Relaxed structures from a DFT study of the reaction O-ZnCl* + H2O → O-Zn(OH)* + HCl (co-reactant's ligand exchange; following O-H* + ZnCl2 → O-ZnCl* + HCl; the grafted Zn is bonded to one O and one OH of the surface) on α-cristobalite SiO2(101) with 4.9 single silanols per nm²

They can include metastable forms, forms that only their symmetry keeps from distorting, and reference structures, such as a clean host or a free molecule. Many lattices were held, and may come from another functional. Learned potentials proposed many of the starting structures, and made any amorphous part.

A slab (16 H, 65 O, 32 Si and 1 Zn atoms), relaxed in r2SCAN+rVV10 with the first 40 atoms held:
114
Lattice="12.8567 0 0 -2.0524 12.6918 0 0 0 25" pbc="T T F"
H 7.08 2.814 6
H 3.353 5.987 6
H -0.375 9.16 6
H 8.755 12.333 6
H 1.73 0.184 6.474
H 10.859 3.357 6.474
H 7.132 6.53 6.474
H 3.405 9.703 6.474
O 5.86 1.102 7.332
O 2.133 4.275 7.332
O 11.262 7.448 7.332
O 7.535 10.621 7.332
Si 6.589 2.542 7.355
Si 2.862 5.715 7.355
Si -0.866 8.888 7.355
Si 8.264 12.061 7.355
Si 2.254 0.294 7.843
O 9.266 0.518 7.774
Si 11.383 3.467 7.843
O 5.539 3.691 7.774
Si 7.656 6.64 7.843
O 1.812 6.864 7.774
Si 3.929 9.813 7.843
O 10.942 10.037 7.774
O 0 2.816 7.898
O 9.129 5.989 7.898
O 5.402 9.162 7.898
O 1.675 12.335 7.898
Si 5.232 0.017 8.345
O 2.383 1.84 8.29
Si 1.505 3.19 8.345
O 11.512 5.013 8.29
Si 10.634 6.363 8.345
O 7.785 8.186 8.29
Si 6.907 9.536 8.345
O 4.058 11.358 8.29
O 7.806 2.577 8.414
O 4.078 5.75 8.414
O 0.351 8.923 8.414
O 9.48 12.096 8.414
Si 9.104 1.719 8.848
O 10.41 2.671 8.867
Si 5.379 4.893 8.851
O 6.681 5.848 8.867
Si 1.649 8.065 8.86
O 2.957 9.015 8.866
Si 10.776 11.244 8.854
O -0.769 12.188 8.868
O 5.263 0.64 9.835
O 1.56 3.811 9.83
O 10.684 7.001 9.824
O 6.924 10.16 9.833
O 8.883 1.141 10.337
O 5.198 4.305 10.348
O 1.442 7.503 10.363
O 10.524 10.741 10.37
O 0.172 2.058 11.218
O 9.262 5.283 11.201
O 1.858 11.561 11.23
Si 4.658 0.301 11.29
Si 0.907 3.501 11.266
Si 10.035 6.706 11.266
O 5.53 8.46 11.272
Si 6.296 9.89 11.294
O -0.143 4.672 11.613
O 9.011 7.897 11.629
O 3.586 1.466 11.673
O 5.276 11.082 11.666
Si 9.434 1.314 11.848
Si 5.713 4.491 11.872
Si 1.933 7.65 11.904
Si 11.071 10.844 11.887
O 10.907 0.662 11.971
O -0.313 10.208 11.955
O 7.19 3.884 12.089
O 3.419 7.041 12.072
O 9.581 2.874 12.252
Si 8.739 4.25 12.344
O 5.793 6.043 12.295
O 5.821 0.367 12.403
Si 12.409 1.09 12.371
O 2.088 3.526 12.382
O 11.198 6.693 12.391
Si 4.952 7.425 12.384
O 2.015 9.19 12.38
O 7.484 9.902 12.39
Si 1.208 10.593 12.38
O -1.643 12.386 12.437
Si 3.415 2.675 12.717
O 8.422 0.543 12.834
O 4.685 3.655 12.815
Si -0.356 5.803 12.756
O 0.922 6.788 12.836
Si 8.787 9.027 12.769
Si 5.105 12.23 12.806
O 10.064 10.023 12.852
O 12.516 1.902 13.766
O 8.943 4.954 13.803
O 1.303 11.326 13.796
O 5.066 8.08 13.864
O 3.164 1.907 14.169
H -0.501 4.095 14.176
H 9.841 4.909 14.162
O -0.689 5.046 14.16
H 5.952 8.259 14.205
O 8.468 8.313 14.194
H 8.709 7.383 14.279
O 4.994 11.605 14.291
H 4.315 10.939 14.439
H 0.109 1.448 14.544
Zn 0.269 12.617 14.481
H 2.749 2.418 14.876
O 1.1 0.732 15.564
H 0.644 0.143 16.172

A slab (16 H, 65 O, 32 Si and 1 Zn atoms), relaxed in r2SCAN+rVV10 with the first 40 atoms held:
114
Lattice="12.8567 0 0 -2.0524 12.6918 0 0 0 25" pbc="T T F"
H 7.08 2.814 6
H 3.353 5.987 6
H -0.375 9.16 6
H 8.755 12.333 6
H 1.73 0.184 6.474
H 10.859 3.357 6.474
H 7.132 6.53 6.474
H 3.405 9.703 6.474
O 5.86 1.102 7.332
O 2.133 4.275 7.332
O 11.262 7.448 7.332
O 7.535 10.621 7.332
Si 6.589 2.542 7.355
Si 2.862 5.715 7.355
Si -0.866 8.888 7.355
Si 8.264 12.061 7.355
Si 2.254 0.294 7.843
O 9.266 0.518 7.774
Si 11.383 3.467 7.843
O 5.539 3.691 7.774
Si 7.656 6.64 7.843
O 1.812 6.864 7.774
Si 3.929 9.813 7.843
O 10.942 10.037 7.774
O 0 2.816 7.898
O 9.129 5.989 7.898
O 5.402 9.162 7.898
O 1.675 12.335 7.898
Si 5.232 0.017 8.345
O 2.383 1.84 8.29
Si 1.505 3.19 8.345
O 11.512 5.013 8.29
Si 10.634 6.363 8.345
O 7.785 8.186 8.29
Si 6.907 9.536 8.345
O 4.058 11.358 8.29
O 7.806 2.577 8.414
O 4.078 5.75 8.414
O 0.351 8.923 8.414
O 9.48 12.096 8.414
Si 9.108 1.72 8.853
O 10.409 2.676 8.867
Si 5.38 4.896 8.853
O 6.682 5.851 8.864
Si 1.649 8.063 8.852
O 2.952 9.021 8.865
Si 10.779 11.236 8.856
O -0.775 12.192 8.865
O 5.228 0.636 9.846
O 1.522 3.826 9.825
O 10.658 7.012 9.82
O 6.94 10.191 9.817
O 1.454 7.449 10.331
O 10.564 10.656 10.347
O 8.922 1.152 10.358
O 5.2 4.345 10.36
O 0.063 2.159 11.243
O 9.199 5.343 11.222
O 5.435 8.535 11.189
Si 6.25 9.932 11.242
Si 4.523 0.428 11.282
Si 0.842 3.583 11.263
Si 9.979 6.764 11.255
O 1.661 11.727 11.298
O -0.186 4.791 11.582
O 8.949 7.965 11.582
O 5.233 11.149 11.568
O 3.587 1.685 11.655
Si 9.394 1.373 11.894
Si 5.666 4.585 11.895
Si 1.917 7.697 11.865
Si 11.049 10.847 11.884
O 3.394 7.091 12.126
O -0.354 10.201 12.107
O 10.857 0.759 12.167
O 7.129 3.961 12.159
O 2.037 9.267 12.18
O 9.493 2.934 12.28
O 5.798 6.155 12.266
O -1.685 12.416 12.255
O 5.694 0.39 12.436
Si 12.418 1.114 12.386
O 1.988 3.62 12.399
Si 8.68 4.326 12.381
O 11.132 6.785 12.389
Si 4.928 7.512 12.35
O 7.387 9.941 12.39
Si 1.181 10.626 12.421
Si -0.402 5.916 12.732
Si 8.716 9.078 12.74
Si 5.022 12.266 12.707
O 8.317 0.584 12.825
Si 3.339 2.822 12.803
O 4.597 3.84 12.842
O 0.871 6.908 12.82
O 9.976 10.084 12.832
O -0.191 1.792 13.847
O 8.931 5.033 13.83
O 5.143 8.266 13.789
O 1.413 11.174 13.893
O -0.757 5.192 14.149
H 6.043 8.208 14.146
O 8.358 8.341 14.148
O 4.686 11.512 14.143
H 0.712 1.736 14.193
O 3.038 2.176 14.246
H 9.843 4.992 14.156
H 4.821 10.55 14.162
H -0.348 4.336 14.326
H 8.699 7.446 14.277
Zn 2.627 12.304 14.581
H 3.8 1.931 14.852
O 5.066 1.145 15.463
H 5.253 1.079 16.403

A slab (16 H, 65 O, 32 Si and 1 Zn atoms), relaxed in r2SCAN+rVV10 with the first 40 atoms held:
114
Lattice="12.8567 0 0 -2.0524 12.6918 0 0 0 25" pbc="T T F"
H 7.08 2.814 6
H 3.353 5.987 6
H -0.375 9.16 6
H 8.755 12.333 6
H 1.73 0.184 6.474
H 10.859 3.357 6.474
H 7.132 6.53 6.474
H 3.405 9.703 6.474
O 5.86 1.102 7.332
O 2.133 4.275 7.332
O 11.262 7.448 7.332
O 7.535 10.621 7.332
Si 6.589 2.542 7.355
Si 2.862 5.715 7.355
Si -0.866 8.888 7.355
Si 8.264 12.061 7.355
Si 2.254 0.294 7.843
O 9.266 0.518 7.774
Si 11.383 3.467 7.843
O 5.539 3.691 7.774
Si 7.656 6.64 7.843
O 1.812 6.864 7.774
Si 3.929 9.813 7.843
O 10.942 10.037 7.774
O 0 2.816 7.898
O 9.129 5.989 7.898
O 5.402 9.162 7.898
O 1.675 12.335 7.898
Si 5.232 0.017 8.345
O 2.383 1.84 8.29
Si 1.505 3.19 8.345
O 11.512 5.013 8.29
Si 10.634 6.363 8.345
O 7.785 8.186 8.29
Si 6.907 9.536 8.345
O 4.058 11.358 8.29
O 7.806 2.577 8.414
O 4.078 5.75 8.414
O 0.351 8.923 8.414
O 9.48 12.096 8.414
Si 9.104 1.719 8.848
O 10.41 2.671 8.867
Si 5.379 4.893 8.851
O 6.681 5.848 8.867
Si 1.649 8.064 8.86
O 2.956 9.015 8.867
Si 10.777 11.244 8.853
O -0.769 12.188 8.869
O 5.263 0.644 9.832
O 1.561 3.812 9.83
O 10.681 7 9.826
O 6.922 10.157 9.835
O 8.885 1.139 10.337
O 5.198 4.303 10.347
O 1.441 7.499 10.361
O 10.526 10.742 10.37
O 0.174 2.056 11.214
O 9.262 5.282 11.207
O 1.867 11.556 11.221
Si 4.659 0.3 11.285
Si 0.908 3.5 11.265
Si 10.036 6.705 11.27
O 5.537 8.459 11.285
Si 6.3 9.89 11.299
O -0.143 4.669 11.613
O 9.015 7.897 11.636
O 3.581 1.459 11.672
O 5.279 11.081 11.673
Si 9.438 1.31 11.847
Si 5.716 4.486 11.871
Si 1.937 7.643 11.901
Si 11.078 10.845 11.885
O 10.911 0.658 11.968
O -0.306 10.208 11.95
O 7.192 3.877 12.087
O 3.422 7.031 12.063
O 9.585 2.871 12.251
Si 8.74 4.245 12.346
O 5.796 6.037 12.294
O 5.823 0.371 12.397
Si 12.413 1.089 12.368
O 2.089 3.524 12.381
O 11.201 6.691 12.393
Si 4.953 7.417 12.388
O 2.022 9.183 12.373
O 7.492 9.907 12.391
Si 1.218 10.587 12.371
O -1.634 12.387 12.434
Si 3.416 2.671 12.714
O 8.427 0.54 12.835
O 4.688 3.647 12.812
Si -0.354 5.8 12.757
O 0.926 6.783 12.835
Si 8.794 9.032 12.772
Si 5.104 12.234 12.808
O 10.073 10.025 12.852
O 12.517 1.901 13.763
O 8.941 4.943 13.808
O 1.319 11.322 13.786
O 5.053 8.059 13.873
O 3.163 1.901 14.165
H -0.497 4.091 14.175
H 9.839 4.898 14.168
O -0.683 5.043 14.162
H 5.932 8.265 14.215
O 8.478 8.327 14.202
H 8.721 7.398 14.295
O 4.979 11.62 14.296
Zn 0.266 12.614 14.447
H 0.114 1.444 14.539
H 4.24 11.025 14.463
H 2.747 2.408 14.874
O 1.099 0.716 15.544
H 0.636 0.119 16.139

A slab (16 H, 65 O, 32 Si and 1 Zn atoms), relaxed in r2SCAN+rVV10 with the first 40 atoms held:
114
Lattice="12.8567 0 0 -2.0524 12.6918 0 0 0 25" pbc="T T F"
H 7.08 2.814 6
H 3.353 5.987 6
H -0.375 9.16 6
H 8.755 12.333 6
H 1.73 0.184 6.474
H 10.859 3.357 6.474
H 7.132 6.53 6.474
H 3.405 9.703 6.474
O 5.86 1.102 7.332
O 2.133 4.275 7.332
O 11.262 7.448 7.332
O 7.535 10.621 7.332
Si 6.589 2.542 7.355
Si 2.862 5.715 7.355
Si -0.866 8.888 7.355
Si 8.264 12.061 7.355
Si 2.254 0.294 7.843
O 9.266 0.518 7.774
Si 11.383 3.467 7.843
O 5.539 3.691 7.774
Si 7.656 6.64 7.843
O 1.812 6.864 7.774
Si 3.929 9.813 7.843
O 10.942 10.037 7.774
O 0 2.816 7.898
O 9.129 5.989 7.898
O 5.402 9.162 7.898
O 1.675 12.335 7.898
Si 5.232 0.017 8.345
O 2.383 1.84 8.29
Si 1.505 3.19 8.345
O 11.512 5.013 8.29
Si 10.634 6.363 8.345
O 7.785 8.186 8.29
Si 6.907 9.536 8.345
O 4.058 11.358 8.29
O 7.806 2.577 8.414
O 4.078 5.75 8.414
O 0.351 8.923 8.414
O 9.48 12.096 8.414
Si 9.108 1.72 8.852
O 10.408 2.676 8.867
Si 5.38 4.896 8.853
O 6.681 5.851 8.864
Si 1.65 8.063 8.852
O 2.953 9.021 8.865
Si 10.78 11.236 8.855
O -0.774 12.193 8.866
O 5.225 0.644 9.841
O 1.522 3.829 9.824
O 10.657 7.014 9.819
O 6.935 10.192 9.818
O 1.459 7.451 10.333
O 10.57 10.657 10.347
O 8.922 1.147 10.355
O 5.204 4.34 10.36
O 0.066 2.167 11.249
O 9.197 5.351 11.226
O 5.443 8.533 11.2
Si 6.253 9.932 11.247
Si 4.529 0.437 11.282
Si 0.845 3.59 11.265
Si 9.98 6.771 11.257
O 1.681 11.728 11.304
O -0.182 4.798 11.582
O 8.954 7.974 11.586
O 5.233 11.146 11.583
O 3.58 1.684 11.657
Si 9.405 1.373 11.886
Si 5.671 4.578 11.894
Si 1.924 7.698 11.867
Si 11.06 10.852 11.882
O 3.4 7.09 12.13
O -0.342 10.208 12.105
O 10.865 0.757 12.161
O 7.136 3.955 12.163
O 2.047 9.268 12.182
O 9.504 2.936 12.263
O 5.801 6.148 12.264
O -1.674 12.421 12.251
O 5.715 0.424 12.418
Si 12.424 1.116 12.389
O 1.995 3.631 12.396
Si 8.688 4.325 12.379
O 11.134 6.79 12.39
Si 4.935 7.506 12.358
O 7.395 9.952 12.39
Si 1.194 10.628 12.424
Si -0.399 5.922 12.733
Si 8.723 9.09 12.741
Si 5.025 12.282 12.699
O 8.329 0.591 12.826
Si 3.338 2.821 12.806
O 4.609 3.826 12.845
O 0.875 6.914 12.821
O 9.987 10.089 12.832
O 8.942 5.011 13.836
O 5.158 8.249 13.8
O -0.192 1.788 13.852
O 1.424 11.172 13.897
O -0.76 5.203 14.15
H 0.706 1.727 14.211
O 3.03 2.183 14.249
H 9.859 4.98 14.151
H 6.06 8.191 14.151
O 8.358 8.364 14.153
H 4.841 10.614 14.219
O 4.677 11.569 14.155
H 8.743 7.495 14.321
H -0.32 4.369 14.353
Zn 2.612 12.295 14.634
H 3.781 1.929 14.863
O 4.901 1.071 15.659
H 5.81 1.371 15.74
